We ran HSE06 on r²SCAN geometries on slip by 1/2[1-10] on (111) in BP (boron monophosphide) (space group F$\bar{4}$3m) (glide-set plane) (remark: not checked against measurements) and found that its unstable stacking fault energy (relaxed only along the normal) is 7801 mJ/m².

When slip by 1/3[1-100] on (0001) in AlN (space group P63mc) (in the glide set, under 2% compressive biaxial strain in the plane) is calculated with LDA on r²SCAN geometries (remark: not checked against measurements), the unstable stacking fault energy (relaxed only along the normal) is 2698 mJ/m² and the fault energy after the whole slip (relaxed only along the normal) is 141 mJ/m².

When slip by 1/2[1-11] on (121) in CuAl$_{2}$ (copper dialuminide) (space group I4/mcm) (interplanar spacing 1.17 Å at the slip plane) is calculated with PBEsol on r²SCAN geometries (remark: not checked against measurements), the unstable stacking fault energy (also relaxed sideways) is 874 mJ/m².

We ran PBEsol on r²SCAN geometries on slip by 1/3[-12-10] on (10-10) in CdS (cadmium monosulfide) (space group P6$_{3}$mc) (2.42 Å between the planes across the cut, 3% out-of-plane tensile strain, constant-stress enthalpy including the work term of the normal load) (remark: not checked against measurements) and found that its unstable stacking fault energy (relaxed only along the normal) is 566 mJ/m².

When slip by [001] on (010) in SnO$_{2}$ (tin(IV) oxide) (space group P4$_{2}$/mnm) (interplanar spacing 0.92 Å at the slip plane) is calculated with PBEsol on r²SCAN geometries (remark: not checked against measurements), the unstable stacking fault energy (also relaxed sideways) is 2414 mJ/m².

When slip by 1/3[2-1-10] on (0001) in SiC (carborundum) (space group P6$_{3}$mc) (4H polytype, shuffle set, 2% biaxial tensile strain) is calculated with LDA on r²SCAN geometries (remark: not checked against measurements), the unstable stacking fault energy (relaxed only along the normal) is 4043 mJ/m².

When slip by 1/2[110] on (001) in PtCu$_{3}$ (space group Pm$\bar{3}$m) (interplanar spacing 1.84 Å at the slip plane) is calculated with r2SCAN (remark: not checked against measurements), the unstable stacking fault energy (relaxed only along the normal) is 850 mJ/m², the fraction of the slip at the energy's maximum (relaxed only along the normal) is 0.5, the greatest restoring stress (relaxed only along the normal) is 10.96 GPa and the fault energy after the whole slip (relaxed only along the normal) is -19.9 mJ/m².

When slip by [100] on (010) in ZrSi2 (space group Cmcm) (between atomic planes 1.54 Å apart, axes c < a < b) is calculated with LDA on r²SCAN geometries (remark: not checked against measurements), the unstable stacking fault energy (relaxed only along the normal) is 2434 mJ/m².

When slip by 1/2[110] on (001) in CdTe (cadmium(II) telluride) (space group F$\bar{4}$3m) (interplanar spacing 1.64 Å at the slip plane) is calculated with LDA on r²SCAN geometries (remark: not checked against measurements), the unstable stacking fault energy (also relaxed sideways) is 951 mJ/m².

When slip by 1/2[1-10] on (111) in InP (indium monophosphide) (space group F$\bar{4}$3m) (shuffle-set slip, ε$_{zz}$ = +3% (z along the slip-plane normal), with the work term for the corresponding constant stress) is calculated with HSE06 on r²SCAN geometries (remark: not checked against measurements; the cell has little or no gap), the unstable stacking fault energy (also relaxed sideways) is 1001 mJ/m².

When slip by 1/6[11-2] on (111) in AlSb (aluminium antimonide) (space group F$\bar{4}$3m) (slip between the narrowly spaced planes (glide set), biaxial in-plane strain of +2%) is calculated with LDA on r²SCAN geometries (remark: not checked against measurements), the unstable stacking fault energy (relaxed only along the normal) is 1050 mJ/m² and the fault energy after the whole slip (relaxed only along the normal) is 33.3 mJ/m².

We ran PBEsol on r²SCAN geometries on slip by 1/2[1-10] on (111) in C (space group Fd-3m) (in the shuffle set, with 2×10²⁰ free electrons per cm³) (remark: not checked against measurements) and found that its unstable stacking fault energy (also relaxed sideways) is 8614 mJ/m².

We ran r2SCAN on slip by 1/2[1-10] on (111) in ZnTe (zinc telluride) (space group F$\bar{4}$3m) (shuffle set, 2% biaxial compressive strain in the slip plane) (remark: not checked against measurements) and found that its unstable stacking fault energy (also relaxed sideways) is 664 mJ/m² and its fraction of the slip at the energy's maximum (also relaxed sideways) is 0.5.